DFT results

V14SiCH3Se28 (P3)
functional: r2SCAN+rVV10
remark: the magnetic order is undecided
maximum magnetic moment on an individual atom: 1.86 Bohr magnetons
spontaneous magnetization: 0.19 T
unsigned degree of spin polarisation at EF: 70 %
FM stabilisation energy against the most favourable competing order: 0.0 meV per magnetic atom

monoclinic Be2SnSiAs4 (Pc)
functional: r2SCAN+rVV10
average volume per atom: 20.3 Å³/atom

YSiO3F (P-62c)
functional: HSE
computed direct band gap: 7.34 eV
computed energy gap including spin-orbit interaction: 7.23 eV

rhombohedral Sc2Mo3O12 (01-12) (R-3c)
functional: r²SCAN
E_vac − E_VBM: 8.55 eV

trigonal Zr9O2N4 (P-3c1)
functional: r²SCAN
average volume per atom: 14.4 Å³/atom

triclinic Cu12Hg5CdIn11BS30 (P1)
functional: r2SCANh
average volume per atom: 21.5 Å³/atom

orthorhombic CaNb3O6 (Immm)
functional: HSE
computed bandgap: 0.47 eV

monoclinic PdThSe2 (P21/c)
functional: r²SCAN
shear modulus of elasticity: 32 GPa
Young's modulus E: 86 GPa